Ba2ZrSnO6 (space group Fm-3m) by DFT (r2SCAN) → enthalpy of mixing ΔH_mix from the I4/mcm end members BaZrO3 and BaSnO3 -25.56 meV atom⁻¹